{"formula": "Sc3As2Se", "sg": "Immm, #71", "xc": "phonons alone in r2SCAN, at 300 K", "electron mean free path λ at 300 K (r2SCAN, with any SOC correction) [nm]": 11.6, "resistivity due to electron-phonon scattering at 300 K [uOhm cm]": 16.96}
{"formula": "Y5In2O2", "sg": "Imma, #74", "xc": "phonons alone in r2SCAN, at 300 K", "electron mean free path λ at 300 K (r2SCAN, with any SOC correction) [nm]": 3.7, "ρph(300 K) from r2SCAN with any SOC correction [uOhm cm]": 110.86}
{"formula": "NbZn2Ga", "sg": "P42/mmc", "xc": "phonons alone in r2SCAN, at 300 K", "electron mean free path λ at 300 K (r2SCAN, with any SOC correction) [nm]": 24.9, "resistivity due to electron-phonon scattering at 300 K [uOhm cm]": 7.16}
{"formula": "ordered ScSe0.25S0.75", "sg": "Cmmm, #65", "xc": "phonons alone in r2SCAN, at 300 K", "electron mean free path λ at 300 K (r2SCAN, with any SOC correction) [nm]": 3.8, "resistivity due to electron-phonon scattering at 300 K [uOhm cm]": 43.00}